Computed values

Q: What does r2SCAN meta-GGA give for Na₂CrF₆ (P4₂/mnm, no. 136) (remark: the magnetic order is undecided)?
A: The largest atomic magnetic moment is 1.61 μ_B, the μ_0M_s is 0.20 T and the magnetic energy difference ΔE = E_other − EFM (lowest-energy other order) is 0.0 meV per magnetic atom.